Simulation summary

Calculations on the reaction [C4H7O]H* + RuO4 → [C4H7O]ORuO2(OH)* at a full inhibitor layer of butanal (bound by butanal → C4H8O*; 0.9 per nm²) on amorphous Si3N4 with 4.3 NH2 and 4.3 NH per nm² (1.16 nm² cell, gas at 10 Pa) with transition-state theory on HSE06-D3(BJ)//r²SCAN+rVV10 (remark: not checked against measurements; its edge-sharing tetrahedra may be unusually reactive; its electronic state is in doubt; one patch of a glass that a learned potential made; the slab has a lower form; with estimated vibrations) yield a log10 of net reaction events per site per second at 150 °C, disregarding competing reactions of 2.6, a log10 of net reaction events per site per second at 250 °C, disregarding competing reactions of 2.4 and a log10 of net reaction events per site per second at 350 °C, disregarding competing reactions of 2.2.
With transition-state theory on rev-vdW-DF2//r²SCAN+rVV10, we obtain for the reaction O-H* + Ru(EtCp)2 → O-Ru(EtCp)* + EtCpH (Ru(EtCp)2 = bis(ethylcyclopentadienyl)ruthenium) at a full inhibitor layer of butylphosphonic acid (bound by BuPO3H2 + OH* → PC4H10O3* + H2O; 3.3 per nm²), less one molecule per cell, on non-crystalline HfO<sub>2</sub> with 6.7 surface OH groups per square nanometer (1.19 nm² supercell, gas pressure 10 Pa) (remark: not checked against measurements; an unconfirmed saddle; one patch of a glass that a learned potential made; with estimated vibrations) a log10 of net reaction events per site per second at 150 °C, disregarding competing reactions of -12.3, a log10 of net reaction events per site per second at 250 °C, disregarding competing reactions of -10.2 and a log10 of net reaction events per site per second at 350 °C, disregarding competing reactions of -8.9.
Calculations on the reaction butanal → C4H7O* + H* (by C-H scission) on amorphous MoO<sub>3</sub> slab with a surface OH density of 4.1 per nm², modeling the native oxide on molybdenum (1.46 nm² supercell, gas pressure 10 Pa) with transition-state theory on rev-vdW-DF2//r²SCAN+rVV10 (remark: this method missed its lab check on sticking probabilities; from a constrained structure, not a true saddle; its electronic state is in doubt; one patch of a glass that a learned potential made; other bonds change too; the product can fall back, so it assumes a further step that takes 1 s; with estimated vibrations) yield a log10 of net reaction events per site per second at 150 °C, disregarding competing reactions of -17.8, a log10 of net reaction events per site per second at 250 °C, disregarding competing reactions of -14.7, a log10 of net reaction events per site per second at 350 °C, disregarding competing reactions of -12.9 and a log10 of net reaction events per site per second at 450 °C, disregarding competing reactions of -12.9.
Calculations on the reaction HfCl4 → HfCl3* + Cl* at a full inhibitor layer of hexafluoroacetylacetone (enol) (bound by Hhfac → C5HO2F6* + ½ H2; 2.7 per nm²), less one molecule per cell, on bare Cu(111) (1.48 nm² cell, gas at 10 Pa) with transition-state theory on r²SCAN+rVV10 (remark: not checked against measurements; the inhibitors move aside, over an unknown barrier; the product can fall back, so it assumes a further step that takes 1 s; with estimated vibrations) yield a log10 of net reaction events per site per second at 150 °C, disregarding competing reactions of -0.7, a log10 of net reaction events per site per second at 250 °C, disregarding competing reactions of -1.8 and a log10 of net reaction events per site per second at 350 °C, disregarding competing reactions of -3.4.